Computed values

At the MS1 level, the neutral Va_{Lu} defect in YLuO₃ (R3c, #161) (30-atom cell, from the pure elements) (remark: doubtful: it includes the strain energy of another functional's geometry) shows a defect formation energy of 12.72 eV.
At the DFT (PBEsol) level, a neutral Hf vacancy in Be17Hf2 (R-3m) (38-atom cell) shows a density of electronic states g(E) within roughly 0.4 eV on either side of the Fermi level of 0.182 states/eV per atom.
According to DFT (r2SCAN), α-digallium tetrabromide has a ΔH_f of -0.97 eV per atom.
According to DFT (PBEsol), the (100) surface of CoNiSi2 (P21) (8.8 Å film) has an E_surf of 2.32 J m⁻².
According to HSE12s, Na₂LiRh₃S₆ (R-3, #148) has a calculated energy gap of 2.41 eV.
At the HISS level, the Ge_{Si} defect in LaRu₂Si₂N (I4/mmm, #139) (5.56% Ge) shows a density of electronic states g(E) within roughly 0.4 eV on either side of the Fermi level of 0.155 states/eV per atom.
According to DFT (PBEsol), the (100) surface of Y3Sc7 (C2/m) (8.3 Å film) has an E_surf of 1.27 J m⁻².
According to hybrid DFT (HSE06), SrNi₂Ga₂(101) surface (I4/mmm, #139) (11.5 Å film) has a density of electronic states g(E) within roughly 0.2 eV on either side of the Fermi level of 0.414 states/eV per atom.